Calculated properties

Q: What does transition-state theory on r²SCAN+rVV10 give for one H2O molecule in amorphous SiO2 network (at the migration bottleneck of one glass model, centred 1.96 Å from the nearest atom before gas insertion, tightest contact 2.01 Å from guest O to host Si) (remark: this method missed its lab check on average over such films; a learned potential made the glass; may hold only below about 10^5 Pa; what the saddle joins is unconfirmed; the barrier is only a lower bound for its path; uncertain by an order of magnitude or more; a real film may be far more permeable)?
A: The cell-specific log10 permeability (mol/(m s Pa), dilute gas, T = 25 °C) is -19.8.

Q: What does transition-state theory on r²SCAN+rVV10 give for one N2 molecule in organosilicate glass (SiCOH) with CH2 as a quarter of its bridges (modelled as Si32C16O48H32) (remark: not checked against measurements; the glass is a bond-switching model; uncertain by an order of magnitude or more; a real film may be far more permeable; in some cells the top is approximate, as no saddle converged)?
A: The dilute-gas permeability at 25 °C (log10 of the value in mol/(m s Pa), median of 5 cells) is -24.3, the dilute-gas permeability at 200 °C (log10 of the value in mol/(m s Pa), median of 5 cells) is -20.7 and the dilute-gas permeability at 400 °C (log10 of the value in mol/(m s Pa), median of 5 cells) is -18.8.